Q: What does r²SCAN give for Mn3FeSi4 [#146]?
A: The states at the Fermi level is 0.29 per eV per atom.

Q: What does r²SCAN give for Sc4AsP2 [Cmcm]?
A: The net moment is 0.00 μB/atom.

Task: estimate the r²SCAN result for Rh3Pt [C2/m].
Answer: colour CIELAB (L*) 92, colour CIELAB (a*) 0.00, colour CIELAB (b*) 3 and colour CIELAB (C*) 3

Task: estimate the r2SCAN+U shifted to the HSE06 gap result for Na2CoAuO4 [#38].
Answer: refractive index at 589 nm (along a) 2.35, refractive index at 589 nm (along b) 1.69 and refractive index at 589 nm (along c) 2.11

Task: estimate the r²SCAN result for Cs4AgBi [#15].
Answer: energy above hull 51 meV/atom, cohesive energy 1.59 eV/atom, density 4.42 g/cm³ and formation energy with spin-orbit coupling -0.277 eV/atom

Task: estimate the r²SCAN result for BaCa2Cu2Ge2 [#166].
Answer: resistivity times mean free path along worst axis 87.8 ×10⁻¹⁶ Ω m²

Q: What does r2SCAN+rVV10 shifted to the HSE06 gap give for Ca6AsP2Cl3 [C2/m]?
A: The refractive index at 589 nm (perpendicular to the ab plane) is 2.47, the refractive index at 589 nm (along b) is 2.63 and the refractive index at 589 nm (along a) is 2.63.

Task: estimate the r²SCAN result for NaVF6 [#12].
Answer: mean Bader basin volume (Na) 8.2 Å³, mean Bader basin volume (V) 5.7 Å³ and mean Bader basin volume (F) 16.3 Å³

Q: What does HSE06 give for Cs2LiFeH6 [#164]?
A: The calculated band gap is 3.46 eV.

Task: estimate the r2SCAN+rVV10 result for CsTlGeSe2S [P-1].
Answer: field gradient Vzz (Cs) 5.19 ×10²¹ V/m², field gradient's asymmetry (Cs) 0.01, quadrupole coupling size (Cs) 0.431 MHz, highest NQR line (Cs) 0.092 MHz, field gradient Vzz (Tl) -12.6 ×10²¹ V/m² and field gradient's asymmetry (Tl) 0.69

Task: estimate the r2SCAN+rVV10 result for BaBiBSe4 [#11].
Answer: electrons per atom (filled shells, Ba 5p) 6.0, band centre from the valence band top (filled shells, Ba 5p) -12.85 eV, electrons per atom (filled shells, Bi 6s) 2.0, band centre from the valence band top (filled shells, Bi 6s) -10.24 eV, electrons per atom (filled shells, Bi 6p) 2.2 and electrons per atom (filled shells, B 2p) 2.3

Q: What does r²SCAN give for ZrVB2 [#38]?
A: The reflectance (450 nm) is 47 %, the reflectance (550 nm) is 49 %, the reflectance (633 nm) is 52 % and the reflectance (650 nm) is 53 %.

Q: What does r²SCAN give for Ca2Zn2Sn [#65]?
A: The interband ε2 (3 eV) is 9.8 and the interband ε2 (5 eV) is 4.8.

Task: estimate the r²SCAN result for Cs2Pt3O8 [#12].
Answer: nearest neighbours (Pt–O) 1.97 Å and nearest neighbours (Cs–O) 2.86 Å

Q: What does r2SCAN+rVV10 give for Rb3RhCl7 [P4/mbm]?
A: The calculated least direct gap is 0.14 eV.

Q: What does r²SCAN give for La8Au2Zn [C2/m]?
A: The interband ε2 (0.5 eV) is 90, the interband ε2 (0.75 eV) is 64, the interband ε2 (1 eV) is 46, the interband ε2 (1.25 eV) is 39, the interband ε2 (1.5 eV) is 33 and the interband ε2 (2 eV) is 22.

Q: What does r²SCAN give for Ti4CN3 [#13]?
A: The states at the Fermi level per eV per atom of its element (Ti 3d) is 0.54, the states at the Fermi level per eV per atom of its element (C 2p) is 0.078 and the states at the Fermi level per eV per atom of its element (N 2p) is 0.096.

Task: estimate the r²SCAN result for Ni12GaGe3 [#123].
Answer: volume 11.0 Å³/atom

Q: What does r²SCAN give for SrPd4Sn12 [Im-3]?
A: The mean Bader basin volume (Sr) is 21.0 Å³, the mean Bader basin volume (Pd) is 22.0 Å³ and the mean Bader basin volume (Sn) is 26.4 Å³.

Task: estimate the HSE06 result for RaEuTe2 [R-3m].
Answer: calculated least direct gap 1.72 eV

Task: estimate the r²SCAN result for TmAgPb [#189].
Answer: unscreened plasma energy of free electrons 1.52 eV, least unscreened plasma energy over polarisations 1.23 eV, lowest plasmon 13.08 eV, sunlight absorbed by an opaque piece 48 %, daylight through a 10 nm film 19 % and width of hyperbolic range 0.00 eV

Task: estimate the HSE06 result for BaN2 [#139].
Answer: sizes of the largest moments within atomic spheres (N) 0.26 μB

Q: What does r²SCAN give for HfPdAg [#63]?
A: The states at Fermi level with spin-orbit coupling is 0.31 per eV per atom.

Q: What does r²SCAN give for FeNiRh [Imm2]?
A: The reflectance (450 nm) is 61 %, the reflectance (550 nm) is 61 %, the reflectance (633 nm) is 63 % and the reflectance (650 nm) is 64 %.

Task: estimate the r2SCAN+U shifted to the HSE06 gap result for Fe4(PO4)3 [#15].
Answer: refractive index at 589 nm (along b) 1.66, refractive index at 589 nm (at 24° from c) 1.67 and refractive index at 589 nm (at 49° from a) 1.78

Task: estimate the r2SCAN+U result for Ba2La2Mn4O11 [#65].
Answer: electron density of states mass 1.4 m_e, effective density of conduction states at 300 K 4.1e+19 per cm³, distance to the next conduction band of its spin 0.23 eV, hole mass 0.78 m_e, hole density of states mass 5.0 m_e and effective density of valence states at 300 K 2.8e+20 per cm³

Q: What does r²SCAN give for ordered Zr0.75Ti0.25Zn2 [#160]?
A: The volume is 16.1 Å³/atom.

Task: estimate the r²SCAN result for FeRuIrAl [#216].
Answer: energy of formation -0.56 eV/atom

Task: estimate the r²SCAN result for Zr6CuZn5 [Immm].
Answer: unscreened plasma energy of free electrons 2.84 eV, least unscreened plasma energy over polarisations 2.59 eV, lowest plasmon 15.12 eV, sunlight absorbed by an opaque piece 46 %, daylight through a 10 nm film 20 % and width of hyperbolic range 0.00 eV

Q: What does r2SCAN+rVV10 give for Rb2MgTlSb2 [#72]?
A: The volume is 35.7 Å³/atom.

Task: estimate the r²SCAN result for RbBiCr4O14 [#14].
Answer: energy of formation -1.79 eV/atom

Q: What does r²SCAN give for Yb2Cu(SO4)2(TeO3)2 [#2]?
A: The magnetisation is 0.12 T.